Q: What does DFT-HSE06 give for BaZnC2O6 (No. 166)?
A: The conduction-band effective mass is 0.64 m_e.

Q: What does HLE17 give for BeGa2Te4 (No. 82) (remark: doubtful)?
A: The conduction-band effective mass is 0.54 m_e.

Q: What does DFT-r2SCAN give for Mg2SnSiN4 (No. 121) (under 3 GPa pressure)?
A: The conduction-band effective mass is 0.26 m_e.

Task: estimate the WC result for Be2Zn3S4Te (R3m).
Answer: conduction-band effective mass 0.20 m_e

Task: estimate the rVV10 result for α-oxygen (O) (under 4.5 GPa pressure).
Answer: conduction-band effective mass 1.64 m_e

Task: estimate the DFT-PBEsol result for ScIn3S6 (No. 148) ((10-10)-plane biaxial strain: +1%).
Answer: conduction-band effective mass 0.14 m_e

Task: estimate the SCAN+rVV10 result for K6AsBi (No. 187).
Answer: conduction-band effective mass 0.11 m_e

Task: estimate the DFT-PBEsol result for Na3Cu3Sb2Se2S6 (P1).
Answer: conduction-band effective mass 0.16 m_e

Q: What does mTASK give for SrLaPSe (R3m)?
A: The conduction-band effective mass is 0.43 m_e.

Q: What does HSE06+D3 give for ZnAs2Te (R3m) (remark: doubtful)?
A: The conduction-band effective mass is 0.22 m_e.

As measured, MoS2 (P63/mmc) has an electron mass of 0.85 m_e (approximate, electron-doped surface layer, density of order 1e13 cm-2, ARPES).
Task: estimate the r²SCAN+D3(BJ) result for 3R-MoS2 (R3m) (+6.75% shear strain between [11-20] and [0001]) (remark: doubtful).
Answer: conduction-band effective mass 0.66 m_e

Q: What does r²SCAN+D3(BJ) give for ZrPt2Se6 (No. 12)?
A: The conduction-band effective mass is 0.62 m_e.

Task: estimate the SG4 result for CuLi2IrH6 (No. 164).
Answer: conduction-band effective mass 0.53 m_e

Q: What does DFT-r2SCAN give for In3GaAl2Sb6 (No. 21)?
A: The conduction-band effective mass is 0.04 m_e.

Q: What does r²SCAN+D3(BJ) give for CClN (No. 59) (same cell size and shape as CBrN) (remark: doubtful)?
A: The conduction-band effective mass is 0.80 m_e.

Task: estimate the HSE06+D3(BJ) result for Li2SnBr6 (No. 162) (remark: doubtful).
Answer: conduction-band effective mass 0.49 m_e